Simulation summary

* wurtzite GaN, F_N–F_N, charge +2, atom: Ga with 2 N at 1.92 to 1.93 Å, 1 F at 2.03 Å and 1 Ga at 2.45 Å, 1.6 Å from the defect: r2SCAN meta-GGA Bader charge of Ga (ground state) 1.16 e, change in the Bader charge of Ga (from the perfect crystal) -0.45 e